DFT results

According to r2SCAN on a learned potential's paths, interstitial magnesium (Mg_i) diffusion in orthorhombic MgSeO3 (Pnma) (ion charge: 2, path: the easiest) has a migration barrier of 0.51 eV. At the r2SCAN+rVV10 with HSE06 band edges level, a hydrogen vacancy (V_H) in triclinic C14H13N5O5 (P-1) (2i position, fractional coordinates 0.32, 0.48, 0.48) (remark: further charges may be stable) shows a transition level above valence band (+1/0) of 0.85 eV and a transition level below conduction band (+1/0) of 1.72 eV.